DFT results

[HSE06] YScIn2N4 (C2/m): calculated widest gap near the Fermi level = 2.173 eV, calculated gap between filled and empty levels = 2.173 eV
[r2SCAN] pyrite-type SnO2 (Pa-3), Co substituting for Sn, 1 in 8: calculated widest gap near the Fermi level = 1.079 eV, calculated gap between filled and empty levels = 0.425 eV [experiment: undoped SnO2 (P42/mnm): band gap 3.54 eV]
[LDA] ordered NaNbSe1.5S0.5 (P3m1), neutral S vacancy, periodic cell with 32 atoms: calculated widest gap near the Fermi level = 0.310 eV, calculated gap between filled and empty levels = 0.310 eV
[LDA] AgCu2PS4 (Pmn21), Sb-on-S substitution (site 1 of 3), 1/16 substitution: calculated widest gap near the Fermi level = 0.502 eV, calculated gap between filled and empty levels = 0.000 eV
[HSE06] RbLiPbCl6 (P312): calculated widest gap near the Fermi level = 4.394 eV, calculated gap between filled and empty levels = 2.965 eV
[HSE06] Na3Sr2CaSb2Bi (Amm2), neutral Na vacancy (site 2 of 2), periodic cell with 36 atoms: calculated widest gap near the Fermi level = 0.793 eV, calculated gap between filled and empty levels = 0.000 eV
[r2SCAN] Rb3BiF6 (R3), neutral Rb vacancy (site 2 of 3), periodic cell with 30 atoms: calculated widest gap near the Fermi level = 4.959 eV, calculated gap between filled and empty levels = 0.390 eV
[LAK] CuHg2AlTe4 (Pmn21): calculated widest gap near the Fermi level = 0.551 eV, calculated gap between filled and empty levels = 0.551 eV
[optB88-vdW] Ge2N2O (Cmc21): calculated widest gap near the Fermi level = 3.012 eV, calculated gap between filled and empty levels = 3.012 eV
[B3PW91] ScAlN2 (Pm): calculated widest gap near the Fermi level = 2.211 eV, calculated gap between filled and empty levels = 2.211 eV
[LDA] ordered Mg0.75Cd0.25S (P-43m), Cl-on-S substitution, 1/16 substitution: calculated widest gap near the Fermi level = 2.263 eV, calculated gap between filled and empty levels = 0.000 eV
[MN12-SX] Sc2VAlO6 (R3) (remark: doubtful): calculated widest gap near the Fermi level = 3.468 eV